{"formula": "the product complex of the gas-phase ligand exchange Rh(acac)(cod) + AlH(CH3)2 → RhH(cod) + Al(acac)(CH3)2", "case": "singlet; acac: acetylacetonate, cod: 1,5-cyclooctadiene", "xc": "ωB97X-D3(BJ)", "Al–O distance (bond formed in the reaction) [Å]": 1.87, "Al-O MBO (bond formed on reaction)": 1.34}